Simulation summary

BaCu₃Si (P4/nmm) was studied in r2SCAN meta-GGA, where its ΔH_f equals -0.13 eV/atom. Within r2SCAN+rVV10, a two-dimensional crystal of PbSnSe₂ (two layers, turned 180°, Pb over a deeper Se) (remark: doubtful) is found to have a work function of 5.43 eV. In the lab, CuAl (C2/m) shows a band gap of 0 eV (metallic, no gap). CuAl (Pm3̄m) was studied in HSE06 hybrid DFT, where its theoretical electronic band gap equals 0.00 eV. PbMgSeTe (P63mc) was studied in PET-OMat-S (machine-learned potential), where its mean atomic volume equals 33.1 A^3/atom. MnVFeSi (I-4m2) (3 + 3 superlattice) was studied in DFT (PBEsol) (remark: doubtful), where its ΔH_f equals -0.32 eV/atom. ordered MnAl₀.₅In₀.₂₅Ga₀.₂₅ (P4/mmm) (1 + 1 superlattice) was studied in PET-OMat-S (machine-learned potential), where its bulk modulus K equals 107 GPa. CoN (F-43m) was studied in PBEsol+DMFT, where its largest long-lived d-shell local moment in the paramagnetic state equals 0.291 μB, its instantaneous d-shell moment (maximum over sites) equals 1.642 μB and its effective mass enhancement equals 1.463. Within optB88-vdW, CoPdPt₆Si₂Ge₂ (Pm) (1 + 1 superlattice) is found to have a DOS near E_F (about ±0.4 eV) of 0.330 states/eV per atom. Within r2SCAN+D3(BJ), ordered Hf₀.₅Zr₀.₅I₂Cl (C2) (1 + 1 superlattice) is found to have a density ρ of 4.963 g/cc, a mean distance to the closest neighbouring atom of 2.705 Å, an a-axis lattice constant of 7.284 Å, a b of 12.40 Å, a c of 6.285 Å and an interaxial angle β in the conventional cell of 90.27 degrees. Within HSE06 hybrid DFT, CaPd₂GeSi (P4/nmm) is found to have a theoretical electronic band gap of 0.00 eV. Within SCAN+rVV10, ordered Zr₀.₅Ti₀.₅O₂ (Pmma) (2 + 2 superlattice) is found to have a mean atomic volume of 12.8 A^3/atom. Ti2CdAu (P21/m) (4 + 4 superlattice) was studied in BLYP, where its theoretical electronic band gap equals 0.00 eV.